optB88-vdW//r²SCAN+rVV10 gives the reaction [C2H3O2]* + HfCp(NMe2)3 → NMe2* + [C2H3O2]Hf(C5H5)(NMe2)2 (HfCp(NMe2)3 = (cyclopentadienyl)tris(dimethylamido)hafnium) at a full inhibitor layer of acetic acid (bound by AcOH + OH* → C2H3O2* + H2O; 3.4 per nm²), less one molecule per cell, on amorphous SiO2 surface with an OH density of 4.1 nm⁻² (1.45 nm² periodic slab model) (remark: not checked against measurements; one patch of a glass that a learned potential made; the separated products may be too high; the slab has a lower form) a reaction energy between isolated reactants and isolated products of -0.36 eV.
r²SCAN predicts that a Ga atom (bonded to 5 O at 1.88 to 2.00 Å) in amorphous InGaZnO4 cooled from the melt at 270 K/ps (quenched structure 7, no defects) (remark: such values missed their lab check; a learned potential made the glass; the sign means little, as η is near 1) has a gallium-71 quadrupolar coupling C_Q of -17.0 MHz and an EFG asymmetry parameter η of 0.97.
optB88-vdW//r²SCAN+rVV10 gives the reaction [C2H5O]* + Ru(EtCp)2 → EtCp* + [C2H5O]Ru(EtCp) (Ru(EtCp)2 = bis(ethylcyclopentadienyl)ruthenium) at a full inhibitor layer of ethanol (bound by EtOH → C2H5O* + ½ H2; 5.7 per nm²) on bare Ru(0001) (1.57 nm² cell) (remark: not checked against measurements; from a constrained structure, not a true saddle; the top may be a constrained point on the way into the layer) a ΔE‡ relative to the separated reactants of 2.41 eV.
r²SCAN predicts that an ordered substitutional alloy with C occupying 1/16 of the Si sites in Si (silicon) (space group Fd-3m) (neutral Si15C supercell, space group F-43m, (111)[11-2] shear, all other stress components relaxed) has a ΔV/V0 at shear strain γ = 21% of -1.8 %, a ΔV/V0 at shear strain γ = 24.5% of -2.5 %, a ΔV/V0 at shear strain γ = 28% of -3.3 %, a ΔV/V0 at shear strain γ = 31.5% of -4.2 % and a ΔV/V0 at shear strain γ = 35% of -5.3 %.